compound; space group; system; functional; result
CoAgO2; R-3m; keeping the NaCoO2 lattice; PBEsol; "Hill-averaged shear modulus G_H 28.27 GPa; VRH-averaged elastic modulus E 82.12 GPa; elastic stiffness c11 385.1 GPa; elastic stiffness c12 208.8 GPa; elastic stiffness c13 269.1 GPa"
YTe; F-43m; -; PET-OMAD-S (machine-learned potential); "Hill-averaged shear modulus G_H 24.20 GPa; VRH-averaged elastic modulus E 60.12 GPa; energy relative to the P-6m2 phase 515.1 meV/atom"
BiSnNiAu; P3m1; -; MACE-MPA-0 (machine-learned potential); "Hill-averaged shear modulus G_H 28.32 GPa; VRH-averaged elastic modulus E 76.27 GPa; elastic stiffness c11 119.6 GPa; elastic stiffness c12 69.63 GPa; elastic stiffness c13 59.08 GPa; elastic stiffness c33 130.4 GPa"
InGaYN3; P3m1; -; PBEsol; "Hill-averaged shear modulus G_H 67.89 GPa; VRH-averaged elastic modulus E 181.2 GPa; elastic stiffness c11 296.9 GPa; elastic stiffness c12 156.0 GPa; elastic stiffness c13 97.41 GPa"